Calculated properties

monoclinic HfO2 [P2_1/c, No. 14], vanadium incorporated on the hafnium sublattice, charge 0, spin 1/2, about C1 symmetry, nucleus: O with 1 V at 1.88 Å and 2 Hf at 2.10 to 2.17 Å, 1.88 Å from the atom with the most spin
functional: PBEsol on HSE06 geometries
a_iso(¹⁷O): 5.14 MHz
uniaxial hyperfine constant b of the oxygen-17 nucleus (A∥ = a + 2b): -4.47 MHz
oxygen-17 quadrupole coupling constant (QCC): -2.33 MHz
atomic spin population (Voronoi partitioning): 0.002 electrons

corundum (Al2O3), magnesium incorporated on the aluminum sublattice adjacent to calcium incorporated on the aluminum sublattice, charge -1, spin 1/2, about C1 symmetry, nucleus: O with 4 Al at 1.86 to 1.98 Å, 4.93 Å from the atom with the most spin
functional: HSE06
a_iso(¹⁷O): -3.27 MHz
uniaxial hyperfine constant b of the oxygen-17 nucleus (A∥ = a + 2b): -3.28 MHz
oxygen-17 quadrupole coupling constant (QCC): 2.31 MHz
nuclear quadrupole coupling asymmetry η: 0.57
atomic spin population (Voronoi partitioning): 0.017 electrons
net s-electron spin within the atom's projector augmented-wave sphere: 0.001 electrons

monoclinic ZrO2 [P2_1/c, No. 14], yttrium incorporated on the zirconium sublattice adjacent to niobium incorporated on the zirconium sublattice, charge +1, spin 1/2, about C1 symmetry, nucleus: O with 3 Zr at 2.07 to 2.19 Å, 2.68 Å from the atom with the most spin
functional: DD-PBE0 on HSE06 geometries
a_iso(¹⁷O): -10.0 MHz
uniaxial hyperfine constant b of the oxygen-17 nucleus (A∥ = a + 2b): -12.0 MHz
oxygen-17 quadrupole coupling constant (QCC): 1.03 MHz
atomic spin population (Voronoi partitioning): 0.071 electrons

monoclinic Ga2O3, zinc incorporated on the gallium sublattice adjacent to chlorine incorporated on the oxygen sublattice, charge +1, spin 1/2, on the Ga site with 4 O at a mean 1.84 Å and the O site with 3 Ga at a mean 1.91 Å, about C1 symmetry, nucleus: O with 2 Ga at 1.90 to 2.01 Å and 1 Zn at 1.93 Å, with the most spin
functional: PBEsol on HSE06 geometries
a_iso(¹⁷O): -39.6 MHz
uniaxial hyperfine constant b of the oxygen-17 nucleus (A∥ = a + 2b): -72.7 MHz
oxygen-17 quadrupole coupling constant (QCC): -4.01 MHz
atomic spin population (Voronoi partitioning): 0.467 electrons

HfZrO4 [Pc, No. 7], oxygen vacancy adjacent to scandium incorporated on the hafnium sublattice, polar orthorhombic phase, Hf and Zr in alternate (001) planes, charge +2, spin 1/2, on the O site with 2 Hf and 1 Zr at a mean 2.11 Å, about C1 symmetry, nucleus: O with 2 Zr at 2.17 to 2.27 Å and 1 Sc at 2.24 Å, with the most spin
functional: r2SCAN on HSE06 geometries
remark: in a test radical the isotropic part was over 25% off the all-electron value
a_iso(¹⁷O): -88.2 MHz
uniaxial hyperfine constant b of the oxygen-17 nucleus (A∥ = a + 2b): -109 MHz

HfSiO4 [I4_1/amd, No. 141], nitrogen incorporated on the oxygen sublattice adjacent to aluminum incorporated on the silicon sublattice, charge +3, spin 1/2, about C1 symmetry, nucleus: O with 1 N at 1.16 Å and 2 Hf at 2.41 to 2.64 Å, 1.16 Å from the atom with the most spin
functional: HSE06
a_iso(¹⁷O): -12.2 MHz
uniaxial hyperfine constant b of the oxygen-17 nucleus (A∥ = a + 2b): -45.9 MHz
oxygen-17 quadrupole coupling constant (QCC): 7.65 MHz
nuclear quadrupole coupling asymmetry η: 0.03
atomic spin population (Voronoi partitioning): 0.227 electrons
net s-electron spin within the atom's projector augmented-wave sphere: 0.002 electrons